Computed values

At the r²SCAN on r²SCAN+rVV10 geometries level, a C atom (in C11H13Hf; bonded to 3 H and Hf) of the adsorbed product of the step O-H* + HfCp2Me2 → O-Hf(C5H5)2Me* + CH4 on (101) face of alpha-cristobalite SiO$_{2}$ carrying 4.9 hydroxyls per square nanometre as single silanols (areal coverage of 0.61 per square nanometer) (remark: the product may have lower forms) shows a C Bader charge (ground state) of -0.45 e, a Q$_{Bader}$ of C (final state, incl. core-hole charge) of -1.25 e and a gain in QTAIM electron population of the adsorbate due to the core hole (exaggerates the charge transfer) of 0.09.